DFT-PBEsol gives AlN2Y in No. 123 (remark: without LO-TO splitting) a highest zone-center phonon of 608 cm-1. WC predicts that a nanosheet of zirconium disulphide (uniaxial strain of -1.5% parallel to the shortest primitive vector) has an energy relative to the unstrained cell of 2.138 meV/atom and a uniaxial stress, positive in tension of -1.221 N/m.